We ran HSE06 on interstitial C near the interface of nitrided SiO2 on the polar faces of 4H-SiC (0.6 Å into the amorphous SiO2 from interface 2, the C face, (000-1), of 4H-SiC against nitrided SiO2, bonded to 1 N + 1 O + 1 Si at charge +2, bonded to 1 N + 1 O + 2 Si at charge -2) (remark: one site in one model; one charge is only metastable; includes a wider rearrangement of the stack; its depth differs with its charge; this method missed its lab check) and found that its defect level (+1/0) above E_V of 4H-SiC is -0.58 eV, its +1/0 transition level below the CBM of 4H-SiC is 3.72 eV, its (+1/0) charge transition level above the VBM of amorphous SiO₂ is 1.69 eV and its (+1/0) charge transition level below the CBM of amorphous SiO₂ is 5.78 eV.